1. Pt(MeCp)Me3 on bare Mo(110), undissociated, 0.89 molecules/nm²: r2SCAN+rVV10 (remark: partly dissociated, with a bond stretched by over 18%) largest change in platinum-carbon bond length on adsorption 2.332 Å, largest change in C-C bond length on adsorption 0.105 Å, largest change in carbon-hydrogen bond length on adsorption 0.064 Å
2. vapor-phase ligand metathesis of WOF4 with SiH(CH3)3 giving WH(O)F3 and SiF(CH3)3: ωB97M-V//ωB97X-D3(BJ) (remark: not checked against measurements) enthalpy of reaction at 298 K -24.9 kJ mol⁻¹, ΔG_rxn (100 °C, 1 bar) -31.1 kJ mol⁻¹, ΔG_rxn (200 °C, 1 bar) -32.8 kJ mol⁻¹, ΔG_rxn (300 °C, 1 bar) -34.5 kJ mol⁻¹, ΔG_rxn (400 °C, 1 bar) -36.2 kJ mol⁻¹
3. α-quartz O2Si (No. 154), C_O-K_i, energetically preferred configuration in each charge state: r2SCAN (remark: not checked against measurements) P_min (q = -1, EF at VBM), lowest principal value of the elastic dipole tensor Pij (P > 0 for expansion) 5.2 eV, middle eigenvalue of the elastic dipole tensor, charge state -1, EF at the valence band maximum (positive for lattice expansion) 5.8 eV, maximum eigenvalue of the elastic dipole tensor Pij for q = -1 and EF = E_VBM (positive = expansive) 11.3 eV
4. clean (111) surface of Pt, reaction Br* + H* → HBr (ligand's removal by adsorbed hydrogen; following HBr → Br* + H*), 1.07 nm² surface cell: r2SCAN+rVV10 (remark: its electronic state is in doubt) zero-point vibrational contribution to the energy of reaction to the separated products -0.05 eV
5. clean (111) surface of palladium, surface Pd atom (bonded to 9 Pd, and to C of the adsorbate; 0.2 Å above the adsorbate-free surface's top heavy atom; one of 2 alike) beside reacted InMe3 (split into CH3In (on Pd) and 2 × CH3 (on Pd)), coverage = 0.95/nm2: r2SCAN+rVV10 (remark: other products may be lower) smallest bonded Pd–Pd distance 2.74 Å, d_max(Pd–Pd) 2.89 Å, Pd–C(ads) bond length 2.04 Å
6. amorphous Ga-Zn oxide (Ga:Zn = 1:1), Zn atom (bonded to 4 O; 3.48 Å from the defect) at interstitial H (charge +1; as a hydroxyl; nearest metals Ga at 2.4 Å, Zn at 2.7 Å, Ga at 2.8 Å, Zn at 2.8 Å and Ga at 3.4 Å): HSE06 on r2SCAN geometries (remark: such values missed their lab check; a learned potential made the glass) ⁶⁷Zn quadrupole coupling constant (C_Q) -11.8 MHz
7. substitutional niobium on an molybdenum site in a-MoN, mean of the per-site values: RPBE on r2SCAN geometries (remark: not checked against measurements; a learned potential made the glass; sites were chosen for an easy hop of the host's atom) Em into a neighbouring V_Mo 0.90 eV
8. (0001) GaN capped with HfO2, N atom (bonded to 3 Ga at 1.85 to 1.86 Å; 0.0 Å from the defect's centre; 1.1 Å into the GaN from the interface at the N face (000-1) of GaN) at an N dangling bond (backed by three Ga) (charge -1; 1.1 Å into the GaN from the interface at the N face (000-1) of GaN) in a stack: PBEsol ΔSCF on HSE06 geometries (remark: atoms' shifts narrowly missed their lab check; one small model of the interface) change in the same atom's N 1s binding energy on introducing the defect -1.89 eV, initial-state part of the defect-induced N 1s BE shift (same atom, with vs. without the defect) -1.40 eV, contribution of final-state screening to the nitrogen 1s XPS shift compared with the same atom without the defect -0.49 eV
9. hexagonal GaN, As_N-F_N, charge +1, spin 1/2, about C1 symmetry, nucleus: F with 3 Ga at 1.99 to 2.29 Å, part of the defect, 2.54 Å from the atom with the most spin: HSE06 (remark: this charge is never the stable one; in a test radical the isotropic part was over 25% off the all-electron value) ¹⁹F principal hyperfine coupling constant (smallest in magnitude) 867 MHz, ¹⁹F principal hyperfine coupling constant (intermediate in magnitude) 870 MHz, largest-magnitude ¹⁹F HFC tensor principal component 1169 MHz, core-electron contribution A1c to the ¹⁹F Fermi contact term -50.3 MHz
10. polar orthorhombic (Pca21) Hf0.5Zr0.5O2 with Sr on 6.25% of the cation sites and compensating vacancies on 3.12% of the O sites, film orientation (001), biaxial strain -2%, one Hf15Zr15Sr2O62 SQS, switching path: uniform, via Pbcm, oxygen through the cation planes: r2SCAN+rVV10 transition-state volume per cation 32.98 Å^3, calculated VBM–CBM gap (at the transition state) 3.8 eV
11. an O vacancy near the interface of amorphous Y2O3 on amorphous SiO2, 0.7 Å into the amorphous Y2O3 from interface 1, at a site bonded to 1 Si + 3 Y, Fermi level at the VBM of amorphous Y2O3, against O2 molecules: r2SCAN (remark: one site in one model; a nearby site is lower; a lower state of another sort isn't counted; not checked against measurements) formation energy, charge state +1 4.46 eV
12. (0001) face of bare cobalt, ordered monolayer of the thiol C12H26S (R-SH → RS* + ½ H2, R = dodecyl), 1-molecule cell, 3.81 molecules/nm²: rev-vdW-DF2 (remark: not checked against measurements) ΔE_rxn per molecule (vs uncoated surface + gas, negative if favourable) -2.66 eV, reaction energy per unit area relative to the uncoated surface and gas-phase molecules (negative = favorable) -10.1 eV/nm², work function of the bare surface 5.22 eV
13. otherwise H-covered diamond(111), reaction B(CH3)3(g) → B(CH3)2* + CH3* (dissociative adsorption) at two neighbouring top atoms (bare C and bare C), 0.88 nm² cell: r2SCAN+rVV10 R(B-C) in the transition-state geometry, new bond 1.75 Å, d(C–C) at the TS (bond formed) 2.20 Å, TS bond length of the B–C bond that is cleaved 1.80 Å, lower-bound estimate of the transition structure's imaginary frequency 459 cm-1
14. amorphous mixed oxide of indium, gallium and zinc in the atomic proportions 3:2:1, O atom (bonded to 2 In and 1 Ga at 1.84 to 2.10 Å), melt-quench model no. 4, without defects: r2SCAN with semicore states (remark: such values missed their lab check; a learned potential made the glass; the sign means little, as η is near 1) ¹⁷O C_Q 4.52 MHz
15. alpha-Al2O3 (R-3c), C on O's site next to a vacancy of O, net spin 0 μB at charge 0 and 1 μB at charge -1: DD-r2SCAN + one-dimensional multiphonon theory with HSE06 coupling (remark: a lower electronic state was found; such values missed their lab check badly, and real capture can be far faster) electron-capture cross section of the 0 charge state at 300 K, direct multiphonon process 1.1e-22 cm²
16. β-Ga2O3 (No. 12), Fe_Ga-N_O, charge +1, spin 5/2, on the Ga site with 6 O at a mean 2.00 Å and the O site with 3 Ga at a mean 1.87 Å, about Cs symmetry, nucleus: O with 2 Ga at 1.83 to 1.95 Å and 1 Fe at 1.94 Å, 1.94 Å from the atom with the most spin, mean of 2 alike: r2SCAN on HSE06 geometries ¹⁷O quadrupole coupling constant 3.75 MHz, Voronoi spin population of the atom 0.166 electrons
17. zinc-blende BP (F-43m), Ru on B's site, charge +1: PBEsol (partly with r2SCAN force constants) + T-matrix (remark: not checked against measurements; from a small supercell, whose images affect the defect strongly) f_res,min from the phonon scattering phase shifts, sharp or broad resonance 3.7 THz
18. Ge–Si bond oxidation reaction between GeH(SiH3)(OH)-SiH3 (cluster representation of SiGe) and the aqueous H2O2/HCl system, 3 more H2O in the explicit shell, preassociated etchant at 1 mol/L, alternative to the lowest route, oxidation via several elementary steps: PBE0-D3(BJ)/SMD//B3LYP-D4 (remark: this method missed its lab check; ωB97M-V's barriers for Ge and SiGe are far above those from measured etch rates) activation free energy at 25 °C (largest rise from the reactants or any earlier minimum) 84.6 kJ mol⁻¹
19. amorphous InGaZnO4 with 6.9 OH per nm², band of the bend of OH bonded to Ga (mixed with the bend of OH bonded to two Zn; the higher in wavenumber of 2 such; one mode per cell) at the reacting site before the step O-H* + O-AlMe2* → (O)2AlMe* + CH4 (earlier: AlMe3 monomer binds at O-H and loses Me as CH4), 1.2 nm² cell: rev-vdW-DF2 (remark: such values missed their lab check in r2SCAN+rVV10; one small patch, and a learned potential made the glass) vibrational frequency in the harmonic approximation 956 cm-1
20. gas-phase electron–TeH(NiPr2) collision process yielding the Te(NiPr2)⁺ fragment ion, a neutral H atom and 2 free electrons: CCSD(T)//ωB97X-D3(BJ) (remark: not checked against measurements; a ground state's spin is unsure) thermochemical onset at 0 K 9.51 eV
21. monoclinic HfO2, La_Hf-Ta_Hf, charge -1, spin 1/2, about C1 symmetry, nucleus: Ta with 7 O at 1.98 to 2.25 Å, part of the defect and with the most spin: HSE06 (remark: transition-metal guests' couplings missed their lab check; the orbital term is left out, and may be large; the isotropic part lacks core polarization; in a test radical the isotropic part was over 25% off the all-electron value) ¹⁸¹Ta anisotropic hyperfine parameter b (A∥ = a + 2b) -70.7 MHz
22. conversion of [MoO(OH)3(H2O)] to [MoO(C2H3O2)(OH)2(H2O)2] by uptake of one C2H4O2 molecule in water, ligand, in any protonation state: acetate: LC-ωPBE-D3(BJ)/SMD//B3LYP-D4 with no outer waters (remark: not checked against measurements, and ωB97M-V/SMD's mean absolute error on binding constants is 9.3 log units) logarithm of the equilibrium constant (log_10 K) at 25 °C -0.4
23. Si0.5Ge0.5(100)-(2×1) fully H-terminated on the dimers, with 6.5 Cl per nm² on former H sites, recoil ejection of GeCl from the surface, 7.012 eV outward normal kick, whole GeCl moiety, anchored by 2 Ge-Ge and 1 Ge-Si back-bonds, Ge 2.05 Å below the highest atom, 1.22 nm² cell, 0 K, 1 trajectory: r2SCAN molecular dynamics kinetic energy of GeCl along the surface normal at t = 171.88 fs 0.77 eV, kinetic energy of GeCl along the surface normal at t = 215.6 fs 0.55 eV
24. the reaction CH2CHCH* → CHCHCH* + H* on Ni/Si-terminated NiSi(010) (axes b < a < c): harmonic transition-state theory on optB88-vdW//rev-vdW-DF2 (remark: the same calculation in rev-vdW-DF2 missed its lab check on barriers) log10 k_fwd (s⁻¹) at 200 °C 4.2, log10 k_fwd (s⁻¹) at 300 °C 5.9, log10 k_fwd (s⁻¹) at 400 °C 7.1, log10 of the reverse rate coefficient in s⁻¹ per surface site at 300 °C, for unit coverages of the reacting species 6.1